Computed values

r2SCAN+U run on MnSeO3 [Pnma] finished: mean atoms-in-molecules (AIM) basin volume for Mn = 10.3 Å³, mean atoms-in-molecules (AIM) basin volume for Se = 12.6 Å³, mean atoms-in-molecules (AIM) basin volume for O = 13.1 Å³
DFT (r2SCAN) run on V2RhIrGe2 [Pm] finished: mean atoms-in-molecules (AIM) basin volume for V = 10.5 Å³, mean atoms-in-molecules (AIM) basin volume for Rh = 19.8 Å³, mean atoms-in-molecules (AIM) basin volume for Ir = 22.4 Å³, mean atoms-in-molecules (AIM) basin volume for Ge = 16.6 Å³
DFT (r2SCAN) run on ZrNi₆Ga [#123] finished: mean atoms-in-molecules (AIM) basin volume for Zr = 11.9 Å³, mean atoms-in-molecules (AIM) basin volume for Ni = 12.1 Å³, mean atoms-in-molecules (AIM) basin volume for Ga = 11.1 Å³
DFT (r2SCAN) run on Sc2CoZn [P4/mmm] finished: mean atoms-in-molecules (AIM) basin volume for Sc = 11.5 Å³, mean atoms-in-molecules (AIM) basin volume for Co = 21.9 Å³, mean atoms-in-molecules (AIM) basin volume for Zn = 23.5 Å³
DFT (r2SCAN) run on Ag7Al2 [P-3m1] finished: mean atoms-in-molecules (AIM) basin volume for Ag = 18.2 Å³, mean atoms-in-molecules (AIM) basin volume for Al = 11.7 Å³
r2SCAN+rVV10 run on C₇H₆F₂ [#14] finished: mean atoms-in-molecules (AIM) basin volume for C = 10.3 Å³, mean atoms-in-molecules (AIM) basin volume for H = 6.2 Å³, mean atoms-in-molecules (AIM) basin volume for F = 15.7 Å³
DFT (r2SCAN) run on LaPdPt₂Al₂ [#164] finished: mean atoms-in-molecules (AIM) basin volume for La = 21.6 Å³, mean atoms-in-molecules (AIM) basin volume for Pd = 18.4 Å³, mean atoms-in-molecules (AIM) basin volume for Pt = 29.6 Å³, mean atoms-in-molecules (AIM) basin volume for Al = 6.7 Å³
r2SCAN+rVV10 run on Rb2CrSe3 [Cmcm] finished: mean atoms-in-molecules (AIM) basin volume for Rb = 28.5 Å³, mean atoms-in-molecules (AIM) basin volume for Cr = 11.3 Å³, mean atoms-in-molecules (AIM) basin volume for Se = 37.7 Å³
r2SCAN+rVV10 run on AgIn₃Te₄ [#115] finished: mean atoms-in-molecules (AIM) basin volume for Ag = 25.2 Å³, mean atoms-in-molecules (AIM) basin volume for In = 29.8 Å³, mean atoms-in-molecules (AIM) basin volume for Te = 45.4 Å³
DFT (r2SCAN) run on Ni2RhB [Cmcm] finished: mean atoms-in-molecules (AIM) basin volume for Ni = 9.8 Å³, mean atoms-in-molecules (AIM) basin volume for Rh = 14.0 Å³, mean atoms-in-molecules (AIM) basin volume for B = 6.7 Å³
DFT (r2SCAN) run on Ti2V4C3P3 [C2/c] finished: mean atoms-in-molecules (AIM) basin volume for Ti = 8.3 Å³, mean atoms-in-molecules (AIM) basin volume for V = 8.5 Å³, mean atoms-in-molecules (AIM) basin volume for C = 11.7 Å³, mean atoms-in-molecules (AIM) basin volume for P = 17.5 Å³
DFT (r2SCAN) run on MoPd₆Al [#123] finished: mean atoms-in-molecules (AIM) basin volume for Mo = 13.5 Å³, mean atoms-in-molecules (AIM) basin volume for Pd = 16.1 Å³, mean atoms-in-molecules (AIM) basin volume for Al = 7.9 Å³
DFT (r2SCAN) run on TmNi₂Ge₂ [#139] finished: mean atoms-in-molecules (AIM) basin volume for Tm = 15.3 Å³, mean atoms-in-molecules (AIM) basin volume for Ni = 13.6 Å³, mean atoms-in-molecules (AIM) basin volume for Ge = 17.6 Å³
r2SCAN+rVV10 run on Cs2Pt3Se4 [Fmmm] finished: mean atoms-in-molecules (AIM) basin volume for Cs = 36.2 Å³, mean atoms-in-molecules (AIM) basin volume for Pt = 22.6 Å³, mean atoms-in-molecules (AIM) basin volume for Se = 29.1 Å³
DFT (r2SCAN) run on CeFeSi₂ [#2] finished: mean atoms-in-molecules (AIM) basin volume for Ce = 19.6 Å³, mean atoms-in-molecules (AIM) basin volume for Fe = 13.6 Å³, mean atoms-in-molecules (AIM) basin volume for Si = 17.6 Å³
DFT (r2SCAN) run on La₃Ni₂Pt₇ [#166] finished: mean atoms-in-molecules (AIM) basin volume for La = 19.8 Å³, mean atoms-in-molecules (AIM) basin volume for Ni = 11.9 Å³, mean atoms-in-molecules (AIM) basin volume for Pt = 19.8 Å³
DFT (r2SCAN) run on Lu₃RuO₇ [#38] finished: mean atoms-in-molecules (AIM) basin volume for Lu = 11.9 Å³, mean atoms-in-molecules (AIM) basin volume for Ru = 9.6 Å³, mean atoms-in-molecules (AIM) basin volume for O = 12.8 Å³
DFT (r2SCAN) run on Pt2AgZn3 [P4/mmm] finished: mean atoms-in-molecules (AIM) basin volume for Pt = 18.4 Å³, mean atoms-in-molecules (AIM) basin volume for Ag = 17.7 Å³, mean atoms-in-molecules (AIM) basin volume for Zn = 11.2 Å³
r2SCAN+rVV10 run on La₄P₃Se [#65] finished: mean atoms-in-molecules (AIM) basin volume for La = 22.6 Å³, mean atoms-in-molecules (AIM) basin volume for P = 32.8 Å³, mean atoms-in-molecules (AIM) basin volume for Se = 33.0 Å³
DFT (r2SCAN) run on Ca₆PdAg [#139] finished: mean atoms-in-molecules (AIM) basin volume for Ca = 29.0 Å³, mean atoms-in-molecules (AIM) basin volume for Pd = 43.4 Å³, mean atoms-in-molecules (AIM) basin volume for Ag = 43.1 Å³
DFT (r2SCAN) run on RhPd₄Pt₄ [#139] finished: mean atoms-in-molecules (AIM) basin volume for Rh = 13.7 Å³, mean atoms-in-molecules (AIM) basin volume for Pd = 14.2 Å³, mean atoms-in-molecules (AIM) basin volume for Pt = 16.1 Å³
DFT (r2SCAN) run on BiAsO₄ [#141] finished: mean atoms-in-molecules (AIM) basin volume for Bi = 16.2 Å³, mean atoms-in-molecules (AIM) basin volume for As = 7.9 Å³, mean atoms-in-molecules (AIM) basin volume for O = 15.3 Å³
r2SCAN+rVV10 run on Bi₃InTe₄ [#6] finished: mean atoms-in-molecules (AIM) basin volume for Bi = 30.9 Å³, mean atoms-in-molecules (AIM) basin volume for In = 21.2 Å³, mean atoms-in-molecules (AIM) basin volume for Te = 39.3 Å³
r2SCAN+U run on Ca₂CrNb₂O₈ [#2] finished: mean atoms-in-molecules (AIM) basin volume for Ca = 11.6 Å³, mean atoms-in-molecules (AIM) basin volume for Cr = 11.6 Å³, mean atoms-in-molecules (AIM) basin volume for Nb = 9.5 Å³, mean atoms-in-molecules (AIM) basin volume for O = 13.8 Å³